Calculations on a neutral vacant P site (Va_P) (site 2 of 7) in Ga4B3P7 (No. 8) (42-atom cell, from the pure elements) with r2SCAN+D3(BJ) yield a defect formation energy of 3.34 eV.

Calculations on the (11-20) surface of PbSnSe2 (R-3m) (8.5 Å film) with optB88-vdW yield an electron affinity of 3.78 eV.